First-principles data

crystal & symmetry & case & theory & frequency below which heat is carried in 100 nm grains (50%) [cm-1] & frequency below which heat is carried in 100 nm grains (90%) [cm-1] \\
\hline
pyrite-type CdS2 & Pa-3, No. 205 & for T = 300 K & r2SCAN meta-GGA & 54 & 144 \\
InLiMo2O8 & C2/c, No. 15 & for T = 300 K & r2SCAN meta-GGA & 80 & 314 \\
LaLiO4Ti & P4/nmm, No. 129 & for T = 300 K & r2SCAN meta-GGA & 140 & 382 \\
BaSr2S3 & Immm & at 600 K & r2SCAN+rVV10 & 67 & 133 \\
SbSc3Te3 & I4132, No. 214 & for T = 600 K & r2SCAN+rVV10 & 57 & 124 \\
β-AgO3V & Cm, No. 8 & for T = 300 K & r2SCAN meta-GGA & 195 & 627 \\
rutile O2Sn & P42/mnm, No. 136 & for T = 600 K & r2SCAN meta-GGA & 132 & 278 \\
H4K2Mg & I4/mmm, No. 139 & for T = 300 K & r2SCAN meta-GGA & 75 & 214 \\
α-Cr2O4Sr & - & for T = 300 K & r2SCAN+U & 153 & 300 \\
O4TaV & P21/c, No. 14 & for T = 300 K & r2SCAN+U & 102 & 261 \\
half-Heusler IrSbZr & - & for T = 600 K & r2SCAN meta-GGA & 90 & 158 \\
CsMnS3 & P-1, No. 2 & for T = 300 K & r2SCAN+rVV10 & 37 & 189 \\